First-principles data

Q: What does ωB97M-V//ωB97X-D3(BJ) give for the gas-phase dissociation Mo(PF3)2 → Mo(PF3) + PF3 (remark: not checked against measurements; a ground state's spin is unsure)?
A: The bond dissociation energy (BDE) at 0 K is 1.48 eV.

Q: What does DFT-PBEsol give for the band of the antisymmetric C-H stretch of CH3 bonded to N (the lower in wavenumber of 2 such; one mode per cell) at the reacting site after the step Hf(NEtMe)4 → Hf(NEtMe)3* + NEtMe* on clean Si(100)-p(2×2) with buckled dimers (slab model with a cell area of 1.2 nm²) (remark: not checked against measurements; the product may have lower forms; rough, from few k-points)?
A: The per-cell infrared absorption intensity summed over x and y in the surface plane is 88 km/mol.

Task: estimate the RPBE on rescaled r2SCAN geometries result for migration of the helium interstitial in CuAl₂ (copper dialuminide) (No. 140) (remark: not checked against measurements).
Answer: migration barrier for 3D diffusion without ZPE correction 1.00 eV and 3D diffusion barrier with r2SCAN zero-point correction 0.98 eV

Task: estimate the LAK on r2SCAN geometries result for a Ga atom (bonded to 5 O at 1.86 to 1.99 Å) in amorphous Ga₂O₃ (a-Ga₂O₃) (undefected host, quenched structure no. 3) (remark: such values missed their lab check; a learned potential made the glass; the sign means little, as η is near 1).
Answer: nuclear quadrupole coupling constant C_Q of ⁷¹Ga -10.3 MHz

Q: What does r2SCAN on HSE06 geometries give for a nitrogen-on-carbon substitution next to a phosphorus-on-carbon substitution (N_C–P_C) in 4H-carborundum (S = 1/2 defect in 4H, Q = +1, occupying two C_h sites, ~C1 symmetry) (remark: sensitive to the k-mesh)?
A: The N↑ − N↓ summed over all C atoms is 0.26 electrons, the N↑ − N↓ summed over all N atoms is 0.06 electrons, the N↑ − N↓ summed over all P atoms is 0.01 electrons and the N↑ − N↓ summed over all Si atoms is 0.67 electrons.

Task: estimate the HSE06-D3(BJ)//r2SCAN+rVV10 result for WCl5 adsorbed on a full inhibitor layer of (dimethylamino)trimethylsilane (bound by SiMe3(NMe2) + H* → SiC3H9* + C2H7N; 2.7 per nm²) on a-Al₂O₃ slab with 7.2 surface OH per nm² (1.11 nm² periodic slab model) (remark: not checked against measurements; one patch of a glass that a learned potential made; the slab has a lower form).
Answer: adsorption energy for molecular (undissociated) adsorption, negative if favourable -0.87 eV

Task: estimate the DFT (r2SCAN) result for a nickel-on-cobalt substitution (Ni_Co) in CoSi (cobalt monosilicide) (No. 198).
Answer: point-defect relaxation volume from a 216-site supercell calculation 0.7 Å³, separation between the defect atom and its nearest Si neighbour 2.32 angstrom and QTAIM charge of the Ni defect atom -0.42 e

Task: estimate the DFT (r2SCAN) result for Nb₅Si₃B (No. 193) (r2SCAN-optimized geometry).
Answer: Sharvin conductance per unit area through the (0001) plane 0.502 ×10¹⁵ S/m², Sharvin conductance per unit area through the (101̄0) plane 0.436 ×10¹⁵ S/m², Sharvin conductance per unit area through the (112̄0) plane 0.437 ×10¹⁵ S/m² and Sharvin conductance per unit area through the (101̄1) plane 0.475 ×10¹⁵ S/m²

Task: estimate the LAK on r2SCAN geometries result for a Zn atom (bonded to 4 O at 1.90 to 2.06 Å) in amorphous In-Ga-Zn-O (In:Ga:Zn = 3:1:2) (undefected host, quenched structure no. 4) (remark: such values missed their lab check; a learned potential made the glass).
Answer: C_Q (e²qQ/h) of ⁶⁷Zn 34.4 MHz

Q: What does hybrid DFT (HSE06) give for an O atom (bonded to 2 Si at 1.63 to 1.64 Å with an angle of 147°; 2.7 Å from the defect's centre; 2.7 Å into the amorphous Si4O5N2 from the interface) at a Si dangling bond (backed by three Si, a model of the Pb1 centre) with added OH (charge 0; 0.1 Å into the amorphous Si4O5N2 from the interface) in a stack of Si4O5N2 on Si(001) (remark: one small model of the interface)?
A: The net charge on O from ground-state IAO population analysis is -0.90 e.

Task: estimate the PBE0-D3(BJ)//ωB97X-D3(BJ) result for the reactant-side complex (gas-phase oxidative addition, RhCl(PF₃)₂ + CH₄ → RhH(CH₃)Cl(PF₃)₂) (spin multiplicity 1) (remark: not checked against measurements).
Answer: ΔH_298 with respect to the isolated reactants -42.2 kJ/mol

Task: estimate the r2SCAN+rVV10 result for Y on the Hf sublattice paired with a missing O atom at the 180° ferroelectric domain wall on (100) in polar orthorhombic (Pca2₁) HfO₂ (with the tetragonal pattern reversed and the polar layers in register, charge +1, defect at (0, 0, 0) and (0.25, -0.25, -0.25) of the non-polar parent's cell, 3-fold O site, one defect per 51 Å² of wall, wall moving with oxygen crossing the cation plane) (remark: not checked against measurements; the defect changes its form as the wall passes; a layer can be half reversed, so the wall's places are only nominal; the wall slides freely from some places; uncorrected for its images' field, which can attract the wall).
Answer: overall DW propagation barrier across the defect site (easier direction) 1.134 eV and overall migration barrier of the domain wall past the defect in the harder direction 1.334 eV

Task: estimate the ωB97M-V/C-PCM//B3LYP-D4 result for the aqueous cleavage of the Si-Si bond of SiH(SiH3)(OH)-SiH3 (a cluster model of silicon) by HF (3 further explicit waters, etchant at 1 mol/L, associative path) (remark: this method missed its lab check; in ωB97M-V/SMD it lies below a neighboring minimum, so is no barrier from that side).
Answer: free energy of activation from the separated reactants to the first transition state at 25 °C (Si–F bond formation with 2 hydrogen transfers) 65.3 kJ/mol

Q: What does r2SCAN+rVV10 give for WF6 adsorbed on a full inhibitor layer of acetylacetone (enol) (bound by Hacac → C5H7O2* + ½ H2; 3.4 per nm²), less one molecule per cell, on clean TiN(100) (1.78 nm² periodic slab model) (remark: not checked against measurements; it binds more strongly between the inhibitors; its electronic state is in doubt; the adsorbed precursor is ionized, so this holds only at about one per cell)?
A: The adsorption energy for molecular (undissociated) adsorption, negative if favourable is -1.26 eV.

Task: estimate the ωB97M-V//ωB97X-D3(BJ) result for the gas-phase fragmentation Mg(NH₂)⁺ → NH₂⁺ + Mg (remark: not checked against measurements).
Answer: ΔE_diss(0 K) 5.85 eV

Q: What does r2SCAN ΔSCF give for an O atom (of a hydroxyl; neighbours Ga at 1.94 Å (which has 5 O), In at 2.22 Å (6 O), In at 2.53 Å (6 O); H at 0.999 Å; 1.0 Å from the defect) at interstitial H (charge -1; as a hydroxyl; nearest metals In at 2.5 Å, Ga at 2.6 Å, In at 2.8 Å, In at 2.8 Å and Zn at 2.9 Å) in a-InGaZnO₄ at a low density of 5.53 g/cm³ (remark: a learned potential made the glass; it may ionize in a larger cell; metals trap two of the electrons, and in HSE06 such forms are almost never as stable as charge +1; without the cell's charged background, about 0.2 eV higher per unit of positive charge)?
A: The O 1s binding energy relative to the average for oxygen in the defect-free film is 1.47 eV.

Task: estimate the RPBE//rev-vdW-DF2 result for the reaction H2* → 2 H* on Ru(0001) precovered with 1.9 dmbd per nm² (1.59 nm² cell, dmbd: 2,3-dimethylbutadiene) (remark: not checked against measurements; an adsorbed state may be short-lived).
Answer: reaction energy for separately adsorbed reactants and products -0.70 eV

Q: What does PBE0-D3(BJ)//ωB97X-D3(BJ) give for gas-phase dissociative attachment (e + IrF₃(NH₂) → NH₂⁻ + IrF₃) (remark: not checked against measurements)?
A: The thermochemical threshold E_th(0 K) is 2.65 eV.

Q: What does ωB97X-D3(BJ) give for gaseous SnMeCl2⁺ (singlet, cation of: dichloro(methyl)tin)?
A: The zero-point energy correction is 1.062 eV, the harmonic wavenumber of the lowest-frequency vibration is 40 cm^-1 and the ω_max (harmonic) is 3212 cm^-1.

Q: What does PBEsol ΔSCF on r2SCAN+rVV10 geometries give for a surface Si atom (bonded to 4 Ni, and to O of the adsorbate; 0.1 Å above the adsorbate-free surface's top heavy atom) beside adsorbed atomic O on bare (010) surface of NiSi (space group Pnma, b < a and b < c) (adsorbate coverage of 0.89 per nm²) (remark: its lab check passed, but had no case like this; the thin slab distorts; the surface is metastable, as it has a lower form; a bond of the surface opens)?
A: The Si 2p3/2 binding energy (referenced to the Fermi level, calibrated to one measured line) is 99.95 eV and the Si 2p3/2 binding energy shift relative to the substrate peak is 0.19 eV.

Task: estimate the r2SCAN+rVV10 result for Co_5 on single-layer WS₂ (unreacted with the surface) (remark: this method missed its lab check; the flat form isn't level).
Answer: energy of the heaped or upright form less the flat-lying form -0.63 eV

Q: What does r2SCAN ΔSCF on r2SCAN+rVV10 geometries give for a C atom (in C8H21HfN2; bonded to 3 H and C; one of 4 alike) of the adsorbed product of the step O-Hf(NEt2)3* → O-HfH(NEt2)2* + EtN=CHMe (earlier: Hf(NEt2)4 binds at O-H and loses NEt2 as HNEt2) on SiO₂(101) (α-cristobalite, single SiOH: 4.9 nm⁻²) (adsorbate coverage of 0.61 per nm²) (remark: not checked against measurements; the product may have lower forms)?
A: The core-level C 1s binding-energy shift (relative to C bonded to 3 H and C in gaseous Hf(NEt2)4) is 0.04 eV, the initial-state part of the C 1s shift (relative to C bonded to 3 H and C in gaseous Hf(NEt2)4) is 0.37 eV and the final-state (screening) part of the C 1s shift (relative to C bonded to 3 H and C in gaseous Hf(NEt2)4) is -0.33 eV.

Q: What does rev-vdW-DF2 give for AlClI adsorbed on Al/Ni-terminated NiAl(110) (remark: some starts fell apart, so it may be short-lived)?
A: The closest Al(ads)–Ni(surf) contact is 2.43 angstrom, the d_min(Al_ads-Al_surf) is 2.84 angstrom, the closest I(ads)–Al(surf) contact is 3.05 angstrom, the Al–Cl bond length in the adsorbate is 2.14 angstrom and the Al–I bond length in the adsorbate is 2.61 angstrom.

Q: What does CCSD(T)//PBE0-D3(BJ) give for the gas-phase reaction Bi(SiMe3)Cl2 → BiCl2 + SiMe3 (remark: not checked against measurements)?
A: The bond dissociation enthalpy at 298 K is 228.4 kJ/mol.